Computed values

GaInO4Zn (space group P2/m, No. 10), Mg–vacancy defect pair (Mg_Zn–V_Zn), Ga and Zn ordered in rows, charge -1, spin 1/2, about C1 symmetry, nucleus: In with 6 O at 2.09 to 2.24 Å, 4.73 Å from the atom with the most spin by PBEsol on HSE06 geometries (remark: this charge is never the stable one) => e²Qq/h of ¹¹⁵In -186 MHz, Voronoi spin population of the atom 0.000 electrons
wurtzite-type Al0.75Sc0.25N with gallium substituted on 16.7% of the cation sites, (0001) film at +2% biaxial strain, one quasi-random Al28Sc12Ga8N48 cell, lowest unconstrained path found for polarization reversal in 48 formula units by r2SCAN+rVV10 => cell volume per cation at the saddle point 23.27 Å³, c/a ratio at the transition state 1.506, computed band gap (at the transition state) 3.03 eV